DFT results

Formula & Symmetry & Functional & Result \\
\hline
orthorhombic RhLaN$_3$ & Cmmm, no. 65 & r²SCAN & N–N nearest-neighbor distance 1.20 Å; Rh–N nearest-neighbor distance 1.97 Å; La–N nearest-neighbor distance 2.54 Å \\
tetragonal Au$_5$Ag$_4$Ge & P4/mmm, no. 123 & r²SCAN & Ag–Ag nearest-neighbor distance 2.90 Å; Au–Au nearest-neighbor distance 2.90 Å; Ge–Ge nearest-neighbor distance 2.90 Å \\